Relaxed structures from a DFT study of these cases:
- an O vacancy with added 2 H near the interface of amorphous Al2O3 on amorphous SiO2
- an O vacancy near the interface of amorphous Al2O3 on amorphous SiO2

They can include metastable forms and reference structures, such as a clean host or a free molecule. Learned potentials proposed many of the starting structures, and made any amorphous part.

A periodic cell (Al52H2O147Si35, charge +2), relaxed in r2SCAN:
236
Lattice="11 0 0 0 11 0 0 0 24.3453" pbc="T T T"
Al 2.536 2.944 0.006
Al 5.408 1.049 0.054
O 2.925 6.409 0.105
Si 7.337 7.508 0.106
O 1.085 2.012 0.319
O 4.297 8.777 0.294
O 4.04 2.104 0.419
Al 6.087 4.819 0.38
Si 9.047 5.243 0.353
O 2.408 10.332 0.644
Al 0.935 0.295 0.749
Al 10.612 2.913 0.833
O 7.745 4.435 1.015
O 6.247 6.589 0.971
O 9.453 1.695 1.07
Al 10.063 7.787 1.136
O 8.303 8.374 1.156
O 2.677 3.745 1.636
Al 3.913 10.071 1.55
O 5.241 0.205 1.652
O 9.628 6.103 1.651
O 2.027 8.057 1.661
O 5.505 3.961 1.793
Al 2.482 6.386 1.879
Al 4.171 2.899 2.085
Al 8.507 1.369 2.426
O 0.005 3.638 2.42
O 0.746 0.058 2.547
O 10.734 8.584 2.479
Al 5.664 6.915 2.621
Al 7.694 9.208 2.709
O 7.549 10.936 2.719
Al 7.085 4.109 2.788
Al 1.448 9.346 2.769
O 1.276 5.637 2.943
O 3.958 6.495 2.897
O 6.163 8.486 2.938
Al 10.405 5.24 3.029
Al 1.684 3.868 3.118
Al 5.927 0.791 3.247
O 7.117 2.324 3.176
O 3.24 9.855 3.154
O 4.422 1.864 3.519
O 8.691 4.434 3.615
O 6.13 5.473 3.663
O 9.625 1.647 3.784
Al 0.302 1.125 3.882
O 1.59 2.315 4.076
O 3.325 4.04 4.092
O 8.81 8.939 4.065
Al 4.389 5.382 4.214
Al 10.428 8.187 4.239
O 10.098 6.461 4.299
O 1.103 8.877 4.447
O 5.513 10.716 4.676
Al 9.025 3.026 4.772
Al 3.828 10.081 4.799
Al 3.218 2.284 4.903
H 8.466 9.456 4.875
O 10.402 3.934 5.38
Al 8.973 5.615 5.385
O 0.034 0.351 5.519
O 2.91 0.486 5.532
O 7.622 6.827 5.704
O 3.417 8.674 5.783
O 7.708 4.261 5.933
O 4.638 5.818 5.932
O 8.118 10.238 6.026
H 10.633 8.281 6.069
Al 1.446 8.494 6.112
O 8.663 1.986 6.186
Al 6.433 10.807 6.214
Al 9.395 0.401 6.297
Al 6.489 5.548 6.462
Al 1.486 0.292 6.561
O 3.259 3.047 6.558
O 6.169 1.388 6.812
O 1.944 7.068 6.945
Al 7.21 2.767 6.998
O 9.774 5.723 7.017
Al 7.324 8.058 6.963
Al 10.671 4.192 7.07
Al 3.725 7.505 7.148
O 5.992 9.256 7.057
Al 4.081 4.497 7.228
O 5.784 4.078 7.376
O 1.45 9.76 7.463
O 1.32 4.372 7.641
O 1.204 1.57 7.708
O 6.436 6.717 7.829
O 9.771 0.194 8.032
O 8.7 8.277 8.135
Al 2.297 2.918 8.223
Al 1.655 5.976 8.302
O 3.591 5.969 8.27
O 10.014 3.179 8.421
Al 9.509 6.706 8.446
O 3.786 8.761 8.482
Al 10.724 1.569 8.717
O 7.435 3.029 8.799
Al 5.509 9.514 8.811
O 3.853 3.612 8.934
O 0.157 6.76 8.95
Al 8.828 9.899 8.942
O 7.184 10.443 9.05
Al 2.256 9.427 9.066
Al 5.712 3.526 9.203
O 8.376 5.625 9.301
O 4.936 0.071 9.525
Al 8.79 3.889 9.613
Al 6.743 6.467 9.622
O 1.614 2.717 9.91
O 5.97 8.162 9.885
O 5.596 5.119 9.981
O 1.863 5.448 10.039
O 2.35 10.842 10.097
Al 6.603 0.674 10.244
Al 3.759 5.236 10.162
O 10.88 0.98 10.365
O 1.797 8.138 10.43
O 9.481 9.856 10.555
O 5.812 2.427 10.695
Al 0.524 6.725 10.71
O 8.259 1.161 10.804
O 10.138 4.137 10.918
Al 1.608 1.273 10.978
Al 4.048 10.846 11.025
O 9.927 7.241 11.15
Si 9.576 0.324 11.19
Al 1.294 4.008 11.19
O 4.041 6.754 11.281
O 7.229 6.85 11.399
O 7.779 3.858 11.54
O 3.152 4.085 11.596
Si 2.954 7.948 11.603
Al 5.62 7.862 11.601
O 3.984 9.17 11.588
O 5.834 10.998 11.783
O 3.127 0.971 12.083
Si 6.404 3.114 12.086
O 0.895 5.548 12.238
Si 8.686 7.075 12.152
O 0.921 2.447 12.322
Si 9.211 4.271 12.29
O 10.079 0.585 12.717
O 5.381 4.151 12.821
O 8.993 5.689 12.976
O 2.158 7.659 12.97
Si 3.767 4.096 13.107
O 6.777 1.968 13.162
O 5.894 8.329 13.224
O 8.532 8.307 13.173
Si 6.208 0.447 13.319
Si 10.691 1.97 13.34
O 9.624 3.178 13.368
Si 1.678 6.196 13.542
Si 3.38 1.167 13.719
O 3.011 5.315 13.882
O 3.42 2.763 13.958
Si 7.213 8.795 14.002
O 7.237 10.444 14.027
O 4.792 0.497 14.099
O 2.225 0.367 14.48
O 0.631 6.392 14.715
O 0.105 1.739 14.862
O 7.3 8.162 15.461
Si 1.111 0.716 15.617
O 0.339 10.42 16.121
Si 10.989 6.591 16.195
O 9.769 5.558 16.439
O 10.412 8.084 16.42
O 1.855 1.422 16.826
Si 6.942 8.042 17.024
O 1.184 6.325 17.226
O 5.469 7.391 17.184
Si 10.744 9.429 17.254
O 7.051 9.582 17.591
O 8.22 1.324 17.691
O 1.683 3.8 17.703
O 7.866 6.898 17.698
Si 8.868 5.637 17.801
O 3.22 8.343 17.842
O 8.194 4.151 17.978
O 9.492 10.085 18.013
Si 1.881 2.283 18.176
Si 1.926 5.306 18.22
O 3.493 5.722 18.15
Si 4.266 7.157 18.21
Si 8.04 10.745 18.214
O 0.772 9.1 18.439
Si 8.053 2.672 18.652
O 3.318 2.113 18.904
Si 2.29 9.084 18.929
O 9.846 6.083 19.012
O 2.792 10.587 19.123
O 0.769 1.704 19.233
O 6.572 2.437 19.295
O 1.256 5.367 19.7
O 7.46 10.975 19.726
O 4.767 7.299 19.762
Si 3.408 0.841 19.911
O 9.12 2.622 19.898
Si 6.408 1.116 20.239
O 4.92 0.519 20.256
Si 10.808 5.83 20.285
O 2.433 8.258 20.311
Si 0.835 1.369 20.84
Si 3.739 7.588 20.985
O 2.424 1.16 21.189
O 9.955 4.804 21.19
Si 9.702 3.239 21.288
O 0.104 7.028 21.288
O 10.99 0.097 21.357
O 0.158 2.603 21.628
O 6.656 1.559 21.748
O 3.361 6.272 21.827
O 4.445 8.626 22.001
O 9.897 8.995 22.287
O 8.674 2.954 22.511
Si 0.122 7.955 22.585
Si 10.103 10.555 22.621
O 8.689 0.318 22.769
Si 7.789 1.649 22.881
O 1.603 8.54 22.876
O 2.543 4.123 23.141
Si 3.463 5.43 23.191
Si 5.173 9.213 23.277
O 5.21 10.784 23.275
O 5.01 4.996 23.448
O 6.628 8.501 23.449
O 8.231 6.335 23.765
O 10.748 7.278 24.018
O 10.814 10.554 24.065
O 6.929 1.847 24.247
O 10.188 4.287 24.204
Al 2.495 8.404 24.325

A periodic cell (Al52H2O147Si35, charge +2), relaxed in r2SCAN:
236
Lattice="11 0 0 0 11 0 0 0 24.3453" pbc="T T T"
Al 5.378 1.024 0.137
Al 2.533 2.955 0.135
Al 2.429 8.376 0.063
O 2.906 6.366 0.194
Si 7.179 7.458 0.26
O 1.092 2.001 0.424
Si 8.968 5.22 0.445
O 4.23 8.723 0.368
O 4.071 2.157 0.536
Al 6.05 4.857 0.517
O 2.392 10.29 0.683
Al 0.925 0.259 0.792
Al 10.572 2.885 0.866
O 9.435 1.644 1.109
O 7.692 4.383 1.104
O 6.129 6.565 1.2
Al 9.915 7.811 1.274
O 8.14 8.364 1.258
Al 3.87 10.012 1.626
O 5.176 0.182 1.747
O 9.577 6.088 1.732
O 1.898 7.977 1.717
O 2.676 3.782 1.778
Al 2.438 6.312 1.948
O 5.465 4.093 1.985
Al 4.189 2.962 2.182
Al 8.463 1.291 2.446
O 0.012 3.646 2.421
O 10.615 8.591 2.634
O 0.707 10.946 2.571
Al 7.44 9.116 2.812
O 7.503 10.853 2.816
Al 7.094 4.092 2.903
Al 1.362 9.242 2.866
Al 5.503 6.708 2.958
Al 10.332 5.182 3.095
O 1.277 5.62 3.141
O 5.924 8.367 3.128
O 7.06 2.263 3.17
Al 1.6 3.779 3.228
O 3.751 6.442 3.187
O 3.175 9.754 3.216
Al 5.879 0.81 3.312
O 4.379 1.952 3.626
O 8.759 4.255 3.568
O 9.602 1.556 3.791
Al 0.248 0.981 3.91
O 6.345 5.451 3.949
O 8.522 8.438 4.008
O 1.535 2.148 4.075
O 2.93 4.087 4.436
O 10.103 6.347 4.413
Al 10.306 8.118 4.383
H 8.055 7.757 4.551
O 1.095 8.713 4.554
O 5.478 10.706 4.699
Al 9.032 2.934 4.803
Al 3.022 5.808 4.75
Al 3.845 9.988 4.823
Al 3.125 2.237 4.969
O 10.4 3.844 5.448
O 10.971 0.187 5.53
O 2.866 0.332 5.565
Al 9.106 5.516 5.598
O 7.739 6.779 5.798
O 3.586 8.494 5.826
O 7.805 4.161 5.874
Al 6.382 5.458 5.865
O 4.489 5.828 5.88
H 10.197 8.4 6.017
Al 1.8 8.257 6.06
O 8.618 1.805 6.164
O 1.88 6.499 6.181
O 8.013 10.005 6.184
Al 6.389 10.781 6.237
Al 9.324 0.181 6.3
Al 1.429 0.078 6.56
O 3.324 2.874 6.636
O 6.124 1.361 6.814
Al 7.189 2.726 6.939
Al 7.411 8.197 6.887
Al 10.707 4.039 7.131
Al 4.097 4.457 7.144
O 5.871 9.244 7.064
O 5.81 4.1 7.196
O 9.894 5.609 7.195
Al 4.433 7.504 7.259
O 1.507 9.481 7.413
O 1.363 4.215 7.617
O 6.154 6.865 7.63
O 1.218 1.394 7.711
O 9.779 0.037 8.036
Al 1.691 5.91 8.001
Al 2.353 2.783 8.203
O 3.512 6.056 8.167
O 8.622 8.192 8.257
O 9.996 3.025 8.417
O 3.845 8.735 8.521
Al 9.599 6.71 8.604
Al 10.717 1.423 8.685
O 7.394 2.993 8.736
O 0.382 6.948 8.704
Al 5.516 9.582 8.831
O 3.875 3.667 8.878
Al 8.784 9.837 8.996
O 7.166 10.47 9.034
Al 5.715 3.573 9.118
Al 2.292 9.329 9.069
O 8.299 5.566 9.162
Al 6.721 6.501 9.417
O 4.919 0.137 9.498
Al 8.758 3.84 9.538
O 5.572 5.186 9.842
O 5.997 8.183 9.828
O 1.683 2.636 9.885
O 1.822 5.386 9.89
Al 3.727 5.254 10.065
O 2.356 10.777 10.069
Al 6.597 0.747 10.193
O 10.893 0.902 10.356
Al 0.65 6.702 10.522
O 1.832 8.125 10.48
O 5.816 2.481 10.648
O 9.4 9.841 10.627
O 8.279 1.207 10.735
O 9.899 7.114 10.731
O 10.155 4.114 10.813
Al 1.615 1.215 10.958
Al 4.057 10.832 11.003
Al 1.317 3.986 11.097
Si 9.554 0.334 11.191
O 4.046 6.739 11.244
O 7.259 6.811 11.243
O 7.799 3.869 11.497
O 3.158 4.104 11.524
Al 5.659 7.793 11.519
Si 2.997 7.946 11.644
O 4.029 9.16 11.579
O 5.849 0.028 11.723
Si 8.727 7.067 11.92
Si 6.417 3.135 12.047
O 3.112 0.914 12.077
O 0.941 5.624 12.122
Si 9.255 4.279 12.194
O 0.929 2.447 12.272
O 10.044 0.629 12.711
O 5.394 4.182 12.762
O 9.118 5.744 12.794
Si 3.776 4.098 13.037
O 2.231 7.673 13.027
O 8.602 8.28 12.983
O 6.791 1.976 13.114
O 5.971 8.261 13.13
Si 6.243 0.44 13.261
Si 10.707 2 13.313
O 9.669 3.237 13.322
Si 1.68 6.198 13.495
Si 3.415 1.151 13.702
O 2.99 5.282 13.829
O 3.472 2.752 13.881
Si 7.296 8.752 13.88
O 7.291 10.408 13.903
O 4.834 0.475 14.057
O 2.276 0.394 14.524
O 0.614 6.347 14.661
O 0.131 1.751 14.827
O 7.351 8.14 15.357
Si 1.12 0.737 15.622
O 0.363 10.42 16.098
Si 0.009 6.581 16.16
O 10.428 8.079 16.363
O 9.811 5.532 16.451
O 1.794 1.458 16.859
Si 6.975 8.048 16.934
O 1.225 6.351 17.175
O 5.489 7.447 17.184
Si 10.764 9.415 17.221
O 7.103 9.595 17.474
O 7.877 6.887 17.608
O 8.237 1.331 17.672
O 1.761 3.849 17.716
Si 8.887 5.643 17.799
O 3.282 8.445 17.905
O 8.229 4.151 18.019
O 9.522 10.088 17.983
Si 1.897 2.33 18.199
Si 1.946 5.365 18.222
O 3.506 5.809 18.18
Si 4.304 7.231 18.247
Si 8.062 10.743 18.165
O 0.779 9.047 18.406
Si 8.062 2.657 18.664
O 3.341 2.085 18.886
O 9.831 6.16 19.012
Si 2.265 9.082 18.984
O 0.786 1.827 19.289
O 6.576 2.408 19.296
O 2.664 10.6 19.271
O 1.227 5.426 19.681
O 7.443 10.933 19.668
O 4.779 7.332 19.814
Si 3.395 0.858 19.949
O 9.107 2.549 19.922
O 4.909 0.477 20.226
Si 6.403 1.069 20.218
Si 10.772 5.843 20.293
O 2.393 8.187 20.329
Si 0.857 1.443 20.884
Si 3.716 7.568 21.029
O 9.89 4.774 21.114
O 2.454 1.281 21.232
O 0.054 0.124 21.346
Si 9.651 3.22 21.304
O 0.046 6.95 21.401
O 6.636 1.468 21.744
O 0.108 2.615 21.706
O 3.385 6.246 21.892
O 4.355 8.647 22.05
O 9.912 9.034 22.226
O 8.591 2.968 22.509
Si 10.14 10.581 22.591
O 8.731 0.349 22.741
Si 0.04 7.942 22.655
Si 7.76 1.623 22.88
O 1.549 8.443 22.955
O 2.534 4.104 23.239
Si 3.46 5.411 23.267
Si 5.087 9.178 23.349
O 5.142 10.751 23.378
O 6.508 8.41 23.534
O 5 4.979 23.554
O 8.073 6.288 23.903
O 10.84 10.576 24.037
O 10.552 7.379 24.103
O 6.914 1.771 24.263
O 10.109 4.275 24.263

A periodic cell (Al52H2O147Si35, charge +4), relaxed in r2SCAN:
236
Lattice="11 0 0 0 11 0 0 0 24.3453" pbc="T T T"
Al 5.399 1.003 0.123
Al 2.569 2.918 0.111
O 3 6.234 0.148
Al 2.48 8.057 0.051
Si 7.197 7.465 0.29
O 4.168 8.725 0.321
Si 9.02 5.198 0.406
O 1.148 1.98 0.494
Al 6.107 4.851 0.466
O 4.085 2.133 0.579
Al 0.773 0.262 0.88
Al 10.632 2.874 0.888
O 2.194 10.166 0.977
O 7.74 4.361 1.067
Al 9.981 7.721 1.058
O 9.616 1.538 1.208
O 6.14 6.555 1.202
O 8.229 8.294 1.303
Al 3.837 9.99 1.591
O 5.175 0.116 1.717
O 9.656 6.049 1.707
O 2.022 7.762 1.744
O 2.709 3.889 1.765
O 5.511 4.06 1.918
Al 2.561 6.089 1.943
Al 4.212 2.982 2.188
O 10.762 8.516 2.347
O 0.074 3.669 2.436
Al 8.517 1.247 2.472
Al 1.486 9.259 2.65
O 0.604 10.91 2.672
Al 7.127 4.033 2.827
O 7.519 10.825 2.773
Al 7.597 9.088 2.854
Al 5.585 6.666 2.973
O 7.097 2.228 3.133
Al 10.339 5.153 3.122
Al 5.908 0.768 3.248
O 3.849 6.364 3.187
O 3.245 9.659 3.237
Al 1.643 3.74 3.272
O 1.393 5.585 3.331
O 6.169 8.248 3.286
O 8.779 4.249 3.528
O 4.408 1.906 3.591
O 9.59 1.553 3.89
O 6.355 5.335 3.912
Al 0.247 0.973 3.974
Al 10.414 8.075 3.985
O 1.554 2.13 4.117
O 8.863 8.888 4.122
O 3.054 4.009 4.414
O 10.043 6.425 4.392
O 0.967 8.693 4.57
Al 2.999 5.749 4.688
O 5.553 10.69 4.677
Al 9.034 2.988 4.811
Al 3.933 9.967 4.816
H 8.586 9.467 4.921
Al 3.186 2.19 4.964
O 10.385 3.975 5.427
O 0.034 0.206 5.602
O 2.935 0.293 5.571
Al 9.076 5.543 5.601
Al 6.352 5.32 5.735
O 7.8 4.146 5.823
O 7.658 6.693 5.838
O 3.643 8.472 5.808
O 4.488 5.818 5.895
Al 1.88 8.254 5.991
O 8.199 10.205 6.071
O 1.904 6.51 6.207
Al 6.505 10.812 6.181
O 8.745 1.978 6.289
Al 9.439 0.399 6.379
Al 1.508 0.066 6.584
O 3.334 2.842 6.637
O 6.211 1.376 6.762
Al 7.184 7.961 6.92
Al 7.219 2.764 6.966
O 6.017 9.292 7.031
Al 10.667 4.048 7.14
Al 4.102 4.409 7.146
O 5.821 4.091 7.181
O 9.848 5.641 7.227
Al 4.338 7.358 7.261
H 9.486 8.484 7.37
O 1.521 9.429 7.387
O 1.342 4.19 7.593
O 1.274 1.365 7.733
O 6.066 6.882 7.782
Al 1.677 5.873 8.013
O 8.82 8.27 8.049
O 9.854 0.127 8.107
Al 2.356 2.763 8.199
O 3.493 5.974 8.188
O 10.018 3.057 8.484
O 3.884 8.69 8.481
O 0.372 6.921 8.724
Al 10.86 1.51 8.826
O 7.381 2.986 8.763
Al 9.617 6.583 8.767
Al 5.54 9.551 8.81
O 3.864 3.597 8.892
O 7.185 10.471 9.015
Al 2.332 9.301 9.064
Al 8.826 10.024 9.062
Al 5.691 3.506 9.156
O 8.23 5.552 9.2
O 4.944 0.09 9.508
Al 6.638 6.435 9.546
Al 8.728 3.793 9.614
O 1.577 2.588 9.866
O 5.526 5.105 9.889
O 1.796 5.339 9.894
O 6.07 8.21 9.883
Al 3.692 5.189 10.117
O 2.388 10.75 10.066
Al 6.602 0.71 10.232
O 10.927 0.827 10.447
O 1.849 8.098 10.466
Al 0.667 6.681 10.554
O 8.313 1.149 10.732
O 5.824 2.426 10.671
O 9.848 7.056 10.686
O 9.415 9.802 10.668
O 10.147 4.091 10.858
Al 1.642 1.178 11.016
Al 4.081 10.801 11.02
Al 1.26 3.952 11.127
O 4.048 6.71 11.239
Si 9.577 0.294 11.274
O 7.207 6.747 11.312
O 7.801 3.826 11.518
O 3.114 4.043 11.535
Al 5.646 7.843 11.576
O 4.051 9.118 11.577
Si 3.001 7.912 11.65
O 5.865 10.986 11.749
Si 8.691 7.029 11.945
O 3.132 0.882 12.09
Si 6.404 3.098 12.078
O 0.926 5.626 12.12
Si 9.25 4.244 12.249
O 0.923 2.421 12.304
O 10.03 0.606 12.789
O 5.363 4.141 12.757
O 9.12 5.723 12.81
O 2.225 7.654 13.023
O 8.603 8.268 12.964
O 6.797 1.942 13.129
Si 3.747 4.052 13.056
O 5.982 8.273 13.183
Si 6.253 0.405 13.298
Si 10.72 1.975 13.382
O 9.674 3.211 13.371
Si 1.666 6.186 13.513
Si 3.414 1.105 13.735
O 2.968 5.253 13.821
O 3.457 2.708 13.901
Si 7.325 8.739 13.922
O 7.325 10.395 13.926
O 4.838 0.438 14.076
O 2.258 0.332 14.507
O 0.584 6.335 14.649
O 0.163 1.73 14.882
O 7.428 8.108 15.377
Si 1.139 0.675 15.657
O 0.357 10.371 16.118
Si 10.995 6.533 16.169
O 9.793 5.481 16.416
O 10.428 8.03 16.393
O 1.874 1.364 16.872
Si 7.01 7.996 16.952
O 1.231 6.271 17.145
O 5.515 7.394 17.126
Si 10.778 9.36 17.255
O 7.127 9.536 17.505
O 7.896 6.829 17.635
O 8.251 1.266 17.696
O 1.786 3.769 17.667
Si 8.88 5.556 17.776
O 3.3 8.368 17.875
O 8.2 4.076 17.97
O 9.546 10.031 18.033
O 3.539 5.734 18.106
Si 1.934 2.267 18.199
Si 1.983 5.285 18.172
Si 4.333 7.157 18.187
Si 8.083 10.683 18.202
O 0.812 8.982 18.418
Si 8.067 2.604 18.665
O 3.367 2.055 18.919
O 9.854 5.998 18.99
Si 2.312 9.034 18.962
O 2.712 10.559 19.205
O 0.806 1.767 19.277
O 6.593 2.351 19.322
O 1.291 5.341 19.644
O 7.468 10.88 19.706
O 4.827 7.245 19.752
Si 3.419 0.796 19.944
O 9.13 2.562 19.915
O 4.927 0.41 20.247
Si 6.415 1.013 20.237
Si 10.836 5.759 20.247
O 2.478 8.181 20.333
Si 0.867 1.345 20.862
Si 3.798 7.511 20.976
O 2.458 1.172 21.228
O 10.023 4.727 21.187
O 0.114 6.975 21.239
O 0.062 0.013 21.298
Si 9.694 3.176 21.311
O 0.114 2.492 21.722
O 6.633 1.415 21.773
O 3.431 6.192 21.844
O 4.487 8.543 22.019
O 9.927 8.95 22.275
O 8.614 2.924 22.51
Si 0.093 7.853 22.564
Si 10.16 10.514 22.564
O 8.758 0.296 22.724
Si 7.79 1.571 22.868
O 1.578 8.355 22.987
O 2.62 4.01 23.174
Si 3.55 5.312 23.175
Si 5.081 9.181 23.33
O 5.031 10.757 23.366
O 5.094 4.92 23.475
O 6.534 8.505 23.652
O 8.08 6.29 23.919
O 10.598 7.124 23.948
O 10.861 10.535 24.012
O 6.978 1.682 24.289
O 10.14 4.213 24.254

A periodic cell (Al52H2O147Si35, charge +4), relaxed in r2SCAN:
236
Lattice="11 0 0 0 11 0 0 0 24.3453" pbc="T T T"
Al 2.485 8.062 0.041
Al 5.402 1.027 0.132
Al 2.555 2.907 0.096
O 2.999 6.241 0.156
Si 7.158 7.478 0.3
O 4.162 8.743 0.323
O 1.114 1.968 0.429
Si 9.035 5.266 0.423
Al 6.148 4.85 0.483
O 4.072 2.135 0.574
Al 10.597 2.865 0.827
Al 0.763 0.259 0.872
Al 9.96 7.822 1.039
O 2.211 10.209 0.973
O 9.566 1.544 1.146
O 7.79 4.406 1.146
O 6.115 6.56 1.218
O 8.192 8.332 1.293
Al 3.855 10.022 1.591
O 5.187 0.161 1.74
O 9.653 6.136 1.734
O 1.995 7.789 1.728
O 2.691 3.863 1.753
O 5.539 4.046 1.925
Al 2.513 6.11 1.93
Al 4.213 2.993 2.176
O 10.749 8.578 2.347
O 0.014 3.595 2.412
Al 8.523 1.276 2.46
Al 1.505 9.296 2.635
O 0.601 10.935 2.663
O 7.517 10.868 2.792
Al 7.136 4.109 2.887
Al 7.545 9.119 2.853
Al 10.4 5.151 3.024
Al 5.54 6.691 2.979
O 7.171 2.304 3.211
Al 1.613 3.72 3.232
O 1.252 5.561 3.176
O 3.791 6.372 3.188
O 6.092 8.296 3.229
O 3.246 9.675 3.227
Al 5.917 0.812 3.29
O 4.429 1.958 3.611
O 8.806 4.478 3.667
O 9.614 1.604 3.844
O 6.31 5.372 3.933
Al 0.251 0.991 3.974
Al 10.397 8.242 3.993
O 1.568 2.126 4.091
O 8.778 8.819 4.124
O 2.976 4.049 4.398
O 10.306 6.486 4.559
O 0.978 8.748 4.561
Al 3.076 5.76 4.742
O 5.539 10.69 4.674
Al 9.004 2.965 4.82
Al 3.922 9.973 4.815
Al 3.175 2.215 4.972
H 0.174 6.327 5.022
H 8.493 9.459 4.974
O 10.381 3.93 5.44
O 0.025 0.204 5.582
O 2.923 0.3 5.563
Al 9.029 5.443 5.568
O 7.748 4.075 5.817
Al 6.344 5.331 5.793
O 7.691 6.652 5.801
O 3.646 8.454 5.792
O 4.501 5.796 5.887
O 1.809 6.484 6.038
Al 1.887 8.258 5.984
O 8.182 10.207 5.964
Al 6.491 10.755 6.186
O 8.735 1.932 6.28
Al 9.429 0.35 6.383
Al 1.496 0.063 6.584
O 3.317 2.868 6.637
O 6.194 1.324 6.761
Al 7.198 2.709 6.978
Al 7.311 7.896 6.998
O 6.055 9.207 7.023
Al 10.649 4.025 7.162
O 5.803 4.063 7.202
Al 4.093 4.428 7.179
O 9.83 5.609 7.178
Al 4.411 7.418 7.279
O 1.547 9.423 7.372
O 1.325 4.19 7.598
O 1.25 1.365 7.729
O 6.093 6.796 7.738
O 9.836 0.042 8.084
Al 1.662 5.853 8.057
O 3.454 6.034 8.103
Al 2.336 2.767 8.215
O 8.678 8.169 8.159
O 10.007 3.013 8.482
O 3.913 8.726 8.467
Al 9.573 6.657 8.67
O 0.358 6.893 8.706
Al 10.793 1.432 8.784
O 7.377 2.962 8.763
Al 5.591 9.556 8.811
O 3.849 3.638 8.895
Al 8.825 9.809 8.99
O 7.22 10.463 8.993
Al 2.353 9.302 9.059
Al 5.695 3.515 9.16
O 8.267 5.517 9.197
O 4.975 0.096 9.494
Al 6.688 6.426 9.532
Al 8.735 3.777 9.621
O 1.619 2.595 9.884
O 5.53 5.12 9.883
O 1.822 5.344 9.897
O 6.05 8.175 9.856
O 2.41 10.756 10.044
Al 6.643 0.71 10.205
Al 3.704 5.177 10.169
O 10.938 0.804 10.413
O 1.857 8.089 10.442
Al 0.647 6.676 10.543
O 9.392 9.787 10.634
O 8.327 1.181 10.724
O 5.82 2.433 10.67
O 9.869 7.062 10.71
O 10.164 4.069 10.863
Al 1.645 1.17 10.998
Al 4.105 10.806 11.005
Al 1.259 3.937 11.136
Si 9.57 0.273 11.223
O 4.049 6.705 11.247
O 7.23 6.752 11.299
O 7.806 3.825 11.514
O 3.121 4.039 11.555
Al 5.657 7.824 11.557
Si 3.002 7.915 11.638
O 4.054 9.118 11.557
O 5.888 10.985 11.729
Si 8.715 7.024 11.943
O 3.136 0.868 12.085
Si 6.411 3.095 12.075
O 0.935 5.609 12.117
Si 9.259 4.231 12.248
O 0.924 2.396 12.298
O 10.03 0.578 12.746
O 5.372 4.137 12.765
O 9.124 5.708 12.813
O 2.221 7.651 13.008
O 8.612 8.254 12.975
O 6.803 1.939 13.128
Si 3.757 4.046 13.073
O 5.985 8.268 13.163
Si 6.265 0.399 13.281
Si 10.708 1.94 13.356
O 9.673 3.186 13.365
Si 1.673 6.18 13.503
Si 3.423 1.094 13.727
O 2.976 5.251 13.831
O 3.464 2.698 13.908
Si 7.326 8.732 13.908
O 7.33 10.387 13.92
O 4.848 0.425 14.058
O 2.28 0.328 14.526
O 0.595 6.333 14.646
O 0.147 1.686 14.86
O 7.411 8.105 15.37
Si 1.133 0.655 15.648
O 0.369 10.337 16.107
Si -0.001 6.518 16.161
O 9.798 5.463 16.408
O 10.423 8.008 16.404
O 1.819 1.351 16.891
Si 7.005 7.989 16.941
O 1.232 6.253 17.145
O 5.508 7.396 17.132
Si 10.78 9.345 17.25
O 7.131 9.524 17.509
O 7.885 6.811 17.616
O 8.255 1.257 17.702
O 1.796 3.757 17.695
Si 8.879 5.548 17.76
O 3.304 8.386 17.895
O 8.21 4.066 17.976
O 9.552 10.026 18.029
O 3.534 5.745 18.133
Si 1.924 2.249 18.215
Si 1.982 5.279 18.182
Si 4.332 7.167 18.198
Si 8.088 10.672 18.2
O 0.808 8.975 18.424
Si 8.071 2.595 18.668
O 3.368 2.021 18.912
O 9.848 6.006 18.974
Si 2.3 9.023 18.983
O 0.813 1.758 19.32
O 6.598 2.344 19.328
O 2.69 10.54 19.289
O 1.279 5.34 19.652
O 7.474 10.87 19.708
O 4.835 7.261 19.764
O 9.13 2.547 19.927
Si 3.424 0.793 19.97
Si 6.425 1.004 20.241
Si 10.82 5.761 20.234
O 4.935 0.407 20.265
O 2.457 8.138 20.338
Si 0.891 1.37 20.911
Si 3.796 7.512 20.98
O 9.993 4.739 21.174
O 0.09 6.973 21.236
O 2.487 1.216 21.263
Si 9.691 3.185 21.31
O 0.117 0.041 21.42
O 0.121 2.53 21.739
O 6.653 1.408 21.777
O 3.466 6.196 21.866
O 4.44 8.581 22.02
O 9.908 8.961 22.249
O 8.626 2.937 22.527
Si 0.052 7.847 22.557
Si 10.154 10.505 22.618
O 8.77 0.315 22.77
Si 7.794 1.589 22.882
O 1.532 8.336 23.009
O 2.624 4.018 23.177
Si 3.568 5.309 23.192
Si 5.067 9.198 23.325
O 5.04 10.773 23.385
O 5.105 4.908 23.511
O 6.508 8.498 23.633
O 8.022 6.284 23.933
O 10.508 7.129 23.937
O 10.792 10.425 24.108
O 6.967 1.732 24.293
O 10.148 4.274 24.268
